a-InGaZnO (In:Ga:Zn = 5:1:6), Zn atom (neighbours O at 1.98, 2.07, 2.08 and 2.15 Å; H at 1.75 Å; nearest metal In at 2.97 Å; 1.75 Å from the defect) at an O vacancy holding two H (charge 0; as two H on metals; the missing O was bonded to 2 In and 1 Ga; nearest metals Ga at 1.8 Å, In at 2.1 Å, Zn at 3.0 Å, In at 3.2 Å and Zn at 3.4 Å) by LAK ΔSCF on r²SCAN geometries (remark: not checked against measurements; a learned potential made the glass; includes a lasting rearrangement of the glass) → Zn 2p XPS binding energy shift vs. the mean over Zn atoms in the defect-free film -0.06 eV
In-Zn-O in the amorphous phase (In:Zn at. ratio 2:1), Zn atom (neighbours O at 1.99, 2.02 and 2.04 Å; H at 1.62 Å; nearest metal In at 2.90 Å; 1.62 Å from the defect) at an O vacancy holding one H (charge +1; as H on metal; the missing O was bonded to 3 In and 1 Zn; nearest metals Zn at 1.8 Å, In at 2.1 Å, In at 2.3 Å, In at 2.6 Å and In at 3.4 Å) by LAK ΔSCF on r²SCAN geometries (remark: not checked against measurements; a learned potential made the glass; without the cell's charged background, about 0.2 eV higher per unit of positive charge) → Zn 2p XPS binding energy shift vs. the mean over Zn atoms in the defect-free film 0.36 eV
amorphous InGaZnO4 of low density (5.24 g/cm³), Zn atom (neighbours O at 1.91, 1.96, 2.01 and 2.08 Å; nearest metal Zn at 3.11 Å), defect-free, quenched sample 4 by HSE06 ΔSCF on r²SCAN geometries (remark: not checked against measurements; a learned potential made the glass) → Zn 2p XPS binding energy shift vs. the mean over Zn atoms in the defect-free film -0.49 eV
wurtzite ZnO in P63mc, Na on Zn's site next to a vacancy of O, charge +1, atom: Zn with 3 O at 1.88 to 1.89 Å, 2.5 Å from the defect by PBEsol ΔSCF on r²SCAN geometries (remark: such values missed their lab check, which had only other elements) → Zn 2p core-level shift (CLS) referenced to the ideal bulk crystal 1.32 eV
amorphous In-Zn oxide (In:Zn = 1:5), Zn atom (neighbours O at 1.96, 2.00 and 2.01 Å; H at 1.70 Å; nearest metal Zn at 2.87 Å; 1.7 Å from the defect) at an O vacancy holding one H (charge +1; as H on metal; the missing O was bonded to 1 In and 4 Zn; nearest metals Zn at 1.8 Å, Zn at 2.2 Å, In at 2.2 Å, Zn at 2.6 Å and Zn at 2.7 Å) by LAK ΔSCF on r²SCAN geometries (remark: not checked against measurements; a learned potential made the glass; without the cell's charged background, about 0.2 eV higher per unit of positive charge) → Zn 2p XPS binding energy shift vs. the mean over Zn atoms in the defect-free film 0.26 eV
a-InGaZnO (In:Ga:Zn = 2:1:3), Zn atom (with a share of the trapped electrons; neighbours O at 1.87, 2.19 and 2.22 Å; nearest metal In at 2.46 Å; 2.41 Å from the defect) at an O vacancy holding one H (charge -1; as H on metal; the missing O was bonded to 1 In, 1 Ga and 2 Zn; nearest metals In at 1.9 Å, Ga at 1.9 Å, Zn at 2.4 Å, Zn at 2.4 Å and Zn at 3.4 Å) by HSE06 ΔSCF on r²SCAN geometries (remark: not checked against measurements; a learned potential made the glass; it may ionize in a larger cell; metals trap two of the electrons, and in HSE06 such forms are almost never as stable as charge +1; without the cell's charged background, about 0.2 eV higher per unit of positive charge) → Zn 2p XPS binding energy shift vs. the mean over Zn atoms in the defect-free film 0.52 eV
amorphous In-Ga-Zn oxide (In:Ga:Zn = 1:1:2), Zn atom (neighbours O at 1.90, 1.94, 1.95 and 2.10 Å; nearest metal Zn at 2.92 Å), defect-free, quenched sample 1 by r²SCAN ΔSCF (remark: not checked against measurements; a learned potential made the glass) → Zn 2p XPS binding energy shift vs. the mean over Zn atoms in the defect-free film 0.05 eV
In-Zn-O in the amorphous phase (In:Zn at. ratio 1:2), nearest metal to an H on metal at an O vacancy holding one H (charge +1) by HSE06 ΔSCF on r²SCAN geometries (remark: not checked against measurements; a learned potential made the glass; without the cell's charged background, about 0.2 eV higher per unit of positive charge; some sites include a lasting rearrangement of the glass) → Zn 2p XPS binding-energy shift from the element's average in the defect-free film (mean over 5 Zn-occupied sites) 0.27 eV, lowest Zn 2p chemical shift from the mean zinc binding energy in the defect-free film (5 sites where the atom is zinc) -0.04 eV, Zn 2p core-level binding energy shift relative to the Zn average in the defect-free film (maximum over 5 sites where the atom is Zn) 0.53 eV
Ga-Zn-O in the amorphous phase (Ga:Zn at. ratio 1:5), Zn atom (with a share of the trapped electrons; neighbours O at 1.94, 2.00 and 2.16 Å; nearest metal Zn at 2.54 Å; 3.7 Å from the defect) at interstitial H (charge -1; as a hydroxyl; nearest metals Zn at 2.4 Å, Zn at 2.4 Å, Zn at 2.6 Å, Zn at 2.6 Å and Zn at 3.3 Å) by LAK ΔSCF on r²SCAN geometries (remark: not checked against measurements; a learned potential made the glass; it may ionize in a larger cell; metals trap two of the electrons, and in HSE06 such forms are almost never as stable as charge +1; includes a lasting rearrangement of the glass; without the cell's charged background, about 0.2 eV higher per unit of positive charge) → Zn 2p XPS binding energy shift vs. the mean over Zn atoms in the defect-free film -0.13 eV
a-InGaZnO (In:Ga:Zn = 3:1:1), nearest metal to an H on metal at an O vacancy holding one H (charge -1; with two electrons trapped on metals) by r²SCAN ΔSCF (remark: not checked against measurements; a learned potential made the glass; without the cell's charged background, about 0.2 eV higher per unit of positive charge; most sites may ionize in a larger cell; most sites are probably less stable than at charge +1) → Zn 2p XPS binding-energy shift from the element's average in the defect-free film (mean over 5 Zn-occupied sites) 0.05 eV, lowest Zn 2p chemical shift from the mean zinc binding energy in the defect-free film (5 sites where the atom is zinc) -0.33 eV, Zn 2p core-level binding energy shift relative to the Zn average in the defect-free film (maximum over 5 sites where the atom is Zn) 0.86 eV
Ga-Zn-O in the amorphous phase (Ga:Zn at. ratio 1:1), Zn atom (neighbours O at 1.97, 2.00, 2.04, 2.11 and 2.24 Å; nearest metal Ga at 2.86 Å), defect-free, quenched sample 2 by HSE06 ΔSCF on r²SCAN geometries (remark: not checked against measurements; a learned potential made the glass) → Zn 2p XPS binding energy shift vs. the mean over Zn atoms in the defect-free film -0.53 eV
a-InGaZnO (In:Ga:Zn = 2:1:2), Zn atom (with a share of the trapped electrons; neighbours O at 1.97, 1.99 and 2.43 Å; nearest metal Zn at 2.42 Å; 3.52 Å from the defect) at interstitial H (charge -1; as a hydroxyl; nearest metals Zn at 2.6 Å, In at 2.7 Å, In at 2.7 Å, In at 2.8 Å and Zn at 3.0 Å) by HSE06 ΔSCF on r²SCAN geometries (remark: not checked against measurements; a learned potential made the glass; metals trap two of the electrons, and in HSE06 such forms are almost never as stable as charge +1; includes a lasting rearrangement of the glass; without the cell's charged background, about 0.2 eV higher per unit of positive charge) → Zn 2p XPS binding energy shift vs. the mean over Zn atoms in the defect-free film 0.23 eV
bilayer of a-HfO2 on top of a-InGaZn4O7, Zn atom (bonded to 4 O at 1.94 to 2.05 Å; 5.9 Å into the amorphous InGaZn4O7 from the interface) in a stack by HSE06 ΔSCF (remark: atoms' shifts narrowly missed their lab check; one small model of the interface) → ΔEB(Zn 2p) referenced to the average line position inside the a-InGaZn4O7 layer -0.01 eV
Ga-Zn-O in the amorphous phase (Ga:Zn at. ratio 1:2), Zn atom (neighbours O at 1.91, 1.91 and 2.02 Å; H at 1.71 Å; nearest metal Zn at 2.83 Å; 1.71 Å from the defect) at interstitial H (charge -1; as H on metal; nearest metals Zn at 1.7 Å, Zn at 1.7 Å, Zn at 2.8 Å, Ga at 2.8 Å and Zn at 3.1 Å) by LAK ΔSCF on r²SCAN geometries (remark: not checked against measurements; a learned potential made the glass; usually not the lowest form at this charge; without the cell's charged background, about 0.2 eV higher per unit of positive charge) → Zn 2p XPS binding energy shift vs. the mean over Zn atoms in the defect-free film -0.26 eV
bilayer of a-HfO2 on top of a-In3GaZn2O8, Zn atom (bonded to 4 O at 1.96 to 2.02 Å; 2.2 Å from the defect's centre; 1.5 Å into the amorphous In3GaZn2O8 from the interface) at an O vacancy (charge +2; 1.6 Å into the amorphous In3GaZn2O8 from the interface) in a stack by HSE06 ΔSCF (remark: atoms' shifts narrowly missed their lab check; one small model of the interface; includes a wider rearrangement of the stack) → Zn 2p chemical shift relative to the same atom in the absence of the defect 0.77 eV
a-InGaZnO (In:Ga:Zn = 1:3:6), Zn atom (with a share of the trapped electrons; neighbours O at 1.95, 1.96 and 2.37 Å; nearest metal Zn at 2.58 Å; 3.72 Å from the defect) at an O vacancy holding one H (charge -1; as H on metal; the missing O was bonded to 2 Ga and 2 Zn; nearest metals Ga at 1.8 Å, Ga at 2.2 Å, Zn at 2.4 Å, Zn at 2.6 Å and Zn at 2.9 Å) by r²SCAN ΔSCF (remark: not checked against measurements; a learned potential made the glass; metals trap two of the electrons, and in HSE06 such forms are almost never as stable as charge +1; without the cell's charged background, about 0.2 eV higher per unit of positive charge) → Zn 2p XPS binding energy shift vs. the mean over Zn atoms in the defect-free film 0.08 eV